DFT results

## amorphous Ga-Zn-O with Ga:Zn = 1:2, Zn atom (bonded to 4 O; 3.68 Å from the defect) at an O vacancy (charge +2; the missing O was bonded to 1 Ga and 3 Zn; nearest metals Ga at 2.1 Å, Zn at 2.3 Å, Zn at 2.4 Å, Zn at 2.5 Å and Zn at 3.2 Å)
DFT (r2SCAN) results
remark: such values missed their lab check; a learned potential made the glass
⁶⁷Zn quadrupole coupling constant (C_Q): 20.0 MHz
quadrupole asymmetry parameter η: 0.83

## amorphous Ga-Zn-O with Ga:Zn = 1:5, Zn atom (bonded to 3 O; 3.47 Å from the defect) at interstitial H (charge -1; as H on metal; nearest metals Zn at 1.7 Å, Zn at 1.8 Å, Zn at 2.8 Å, Zn at 3.3 Å and Zn at 3.4 Å)
HSE06 on r2SCAN geometries results
remark: such values missed their lab check; a learned potential made the glass; usually not the lowest form at this charge
⁶⁷Zn quadrupole coupling constant (C_Q): 48.8 MHz

## amorphous 2:1:3 indium-gallium-zinc oxide, Zn atom (bonded to 4 O; 3.75 Å from the defect) at interstitial H (charge +1; as a hydroxyl; nearest metals Zn at 2.3 Å, Zn at 2.5 Å, Zn at 2.5 Å, Zn at 2.6 Å and Ga at 2.8 Å)
LAK on r2SCAN geometries results
remark: such values missed their lab check; a learned potential made the glass
⁶⁷Zn quadrupole coupling constant (C_Q): -18.5 MHz